Computed values

Task: estimate the DFT (r2SCAN) result for Ba₄Sr₂N₃H₃ (C2/m, monoclinic).
Answer: G_Hill 20.62 GPa, Hill Young's modulus E_H 51.82 GPa, Ba₂NH–Sr₂NH mixing energy (P3̄m1 endmembers as reference) 4.570 meV/atom, VRH Poisson's ratio 0.257, longitudinal wave velocity of the polycrystalline aggregate 3.591 km s⁻¹ and v_t (polycrystal) 2.055 km s⁻¹

Q: What does hybrid DFT (HSE06) give for Co₂CuAl₃ (P4/mmm, tetragonal)?
A: The average DOS within approximately ±0.2 eV of the Fermi level is 0.256 states/eV per atom.

Q: What does DFT (r2SCAN) give for ScHfP₂(101̄0) (R3̄m, rhombohedral) (6.4 Å thick)?
A: The average DOS within approximately ±0.2 eV of the Fermi level is 0.632 states/eV per atom.

Q: What does DFT-PBEsol give for MgScZr (I4mm) (remark: without LO-TO splitting)?
A: The top zone-centre optical mode is 237 cm^-1.